Calculated properties

Q: What does r2SCAN meta-GGA give for an Au_Ag center (site 2 of 5) in CuAg (P4mm) (on 1 of 20 sublattice sites)?
A: The substitutional energy is -0.34 eV.

Q: What does r2SCAN meta-GGA give for a P_N center in Ga₂V₃N (P4₁32) (on 1 of 4 sublattice sites)?
A: The substitutional energy is 1.60 eV.

Q: What does MACE-MPA-0 (machine-learned potential) give for an As_Sn center in Sn₂Pd₉Hf (P4/mmm) (on 1 of 4 sublattice sites)?
A: The substitutional energy is 1.27 eV.

Q: What does DFT-LDA give for a Bi_Te center in Ga₂S₂Te (I4₁md) (on 1 of 8 sublattice sites) (remark: doubtful: it includes the strain energy of another functional's geometry)?
A: The substitutional energy is 1.24 eV.